| Compound | Space group | Case | Theory | Remark | Electron band mass [m_0] |
|---|---|---|---|---|---|
| Sb2STe2 | Pm | sheet, 1 layer | LDA | - | 0.13 |
| KLi2Sb | Pmmn | - | TASK | - | 0.66 |
| W2S3Te | C2/m, No. 12 | atomically thin sheet, 2-layer stack | HSE06+D3(BJ) | - | 0.41 |
| AgGa2AsSe2 | I-4m2 | - | r2SCAN+D4 | - | 0.06 |
| Tl2O (thallous oxide) | R-3m, No. 166 | - | rev-vdW-DF2 | doubtful | 0.16 |
| Li4Al3GaSe8 | I-4m2, No. 119 | - | r²SCAN | - | 0.24 |
| GaAl4AsSb4 | R3m, No. 160 | - | HISS | - | 0.09 |
| Ba2Sr4Te5S | P-1 | - | HSE12s | doubtful | 0.37 |
| GaAl4P4As | Cm, No. 8 | - | r²SCAN | doubtful | 0.33 |
| Li2YO6I | R-3, No. 148 | - | SG4 | - | 1.01 |
| Sc2Sb2SeS5 | Pm | - | BEEF-vdW | - | 0.88 |
| CuTeSeCl | P21/c, No. 14 | atomically thin sheet, 3-layer stack | LDA | doubtful | 2.18 |